DFT results

Hg3O2 (Cc) was studied in r2SCAN+D4, where its net moment equals 0.00 μB per atom.
PSi (P4₂/m, tetragonal) (carriers: holes) was studied in full matrix elements in PBEsol, on HSE06's bands, where its hole mobility from full matrix elements equals 38 cm²/(V s).
Ba2TiO4 (Fmm2) was studied in TASK, where its calculated excess of the least direct gap over the band gap in TASK equals 0.22 eV.
Cu₆Pb₃Sb₂Se₃₂Sn₆Sr₉ (R3, rhombohedral) (temperature: 300) was studied in Boltzmann equation in PET-MAD, on a structure that the potential relaxed and DFT didn't, where its mean lattice thermal conductivity at 300 K by the Boltzmann equation in a learned potential equals 0.33 W/(m K), its lattice thermal conductivity in its best direction at 300 K by the Boltzmann equation in a learned potential equals 0.34 W/(m K), its lattice thermal conductivity in its worst direction at 300 K by the Boltzmann equation in a learned potential equals 0.33 W/(m K), its ratio of the best direction's lattice thermal conductivity to the worst's at 300 K by the Boltzmann equation in a learned potential equals 1.03, its mean lattice thermal conductivity with one isotope of each element at 300 K by the Boltzmann equation in a learned potential equals 0.33 W/(m K) and its mean width of the phonons, as a share of their frequency, at 300 K by the Boltzmann equation in a learned potential equals 6.68 %.
CdSe₂Zn (I4̄2d, tetragonal) (temperature: 300) was studied in r2SCAN+rVV10, where its lattice thermal conductivity in its best direction at 300 K by the Boltzmann equation in r2SCAN equals 5.77 W/(m K), its mean lattice thermal conductivity with one isotope of each element at 300 K by the Boltzmann equation in r2SCAN equals 5.67 W/(m K), its share of the heat-carrying phonons' scattering that is by four-phonon collisions at 300 K by the Boltzmann equation in r2SCAN equals 18.4 %, its free path beyond which half of the heat is carried at 300 K by the Boltzmann equation in r2SCAN equals 142.5 nm, its lattice thermal conductivity along a at 300 K by the Boltzmann equation in r2SCAN equals 5.77 W/(m K) and its lattice thermal conductivity along b at 300 K by the Boltzmann equation in r2SCAN equals 5.77 W/(m K).
MnGe2O6 (P42/mnm) (temperature: 300) was studied in Boltzmann equation in r2SCAN, where its mean width of the phonons, as a share of their frequency, at 300 K by the Boltzmann equation in r2SCAN equals 0.82 % and its share of the lattice thermal conductivity that is tunnelling between modes at 300 K by the Boltzmann equation in r2SCAN equals 1.57 %.
γ′-GaSe (R-3m) (temperature: 900, bands: hse06, carriers: holes, doping: 19) was studied in phonons at Γ and the response to a field (r2SCAN+rVV10), where its static permittivity, as AMSET was given it equals 9.0 and its polar phonon's effective energy equals 31 meV.
Within DFT (r2SCAN), B₂Ta (I4₁/amd, tetragonal) is found to have an energy of formation of -0.67 eV per atom. Experiment gives B2Ta (hexagonal, P6/mmm) a formation enthalpy of -209.2 kJ/mol, or -0.7227 eV/atom (298 K).
Within DFT (r2SCAN), La₂N₇P₃ (P4̄2₁m, tetragonal) is found to have a density of 5.19 g/cm³, an energy above competing phases of 25 meV/atom and a cohesive energy of 5.53 eV/atom.
Within DFT (r2SCAN), CaLaO2 (Fd-3m) is found to have a volume of 15.4 Å³ per atom.
Within phonons at Γ and the response to a field (r2SCAN), CoPaPb (F4̄3m, cubic) (temperature: 900, bands: hse06, carriers: holes, doping: 19) is found to have a static permittivity, as AMSET was given it of 51.2 and a polar phonon's effective energy of 19 meV.
Within DFT (r2SCAN), brownmillerite GaO₅ScSr₂ is found to have a bulk modulus of 122 GPa.
Within r2SCAN+rVV10, the (210) face of Ba₂HgO₆Ta (Fm3̄m, cubic) is found to have a work function of 5.62 eV.
Ti5WO13 (P-1) was studied in HSE06, of the electrons alone, at long wavelengths, where its refractive index equals 2.378 and its birefringence equals 0.103.
P₄Ru (C2/c, monoclinic) (temperature: 600, bands: hse06, carriers: holes, doping: 19) was studied in r2SCAN's bands fitted to HSE06's (with spin-orbit coupling), where its band gap of the bands used, in HSE06 with spin-orbit coupling equals 1.51 eV.
Within DFT (r2SCAN), the (0001) face of Cl₄Cu₇S₃ (P3m1, trigonal) is found to have a surface energy of 0.04 J/m².